formula  space group  functional  remark  relative energy E_rel (reference: P2/c structure) [meV/atom]
YTaO4  P21  LAK  doubtful: it includes the strain energy of another functional's geometry  112.1